## B2NP (Cm), +1.2% uniaxial strain along [001]
PBE+D3(BJ) results
longest distance from N to its first shell of neighbours: 1.546 Å
mean transverse strain: -0.300 %

## ordered Hf$_{1.5}$Zr$_{1.5}$AlN (Amm2, no. 38)
PBEsol results
longest distance from N to its first shell of neighbours: 2.289 Å

## B8N6PAs (Pmm2)
PBE+D3(BJ) results
longest distance from N to its first shell of neighbours: 1.599 Å

## YIn3N4 (Cmmm)
PBE results
longest distance from N to its first shell of neighbours: 2.412 Å

## ordered In$_{0.5}$Ga$_{0.5}$N (Cm, no. 8), [001] axis strained uniaxially by +3%
PBEsol results
longest distance from N to its first shell of neighbours: 2.191 Å
mean transverse strain: -0.663 %

## beta-TaNO, [001] axis strained uniaxially by -3.6%
PBE results
longest distance from N to its first shell of neighbours: 2.146 Å
mean transverse strain: 0.864 %

## Ga$_{5}$N$_{2}$As$_{3}$ (Imm2, no. 44), P = 6 GPa
r2SCAN results
longest distance from N to its first shell of neighbours: 2.076 Å
change in volume: -5.520 %

## ordered Hf$_{0.5}$Zr$_{0.25}$Ti$_{0.25}$N (Pmm2, no. 25), biaxial ε$_{∥}$ = +1%, (001) plane
PBE results
longest distance from N to its first shell of neighbours: 2.313 Å
strain normal to the (001) plane: -0.674 %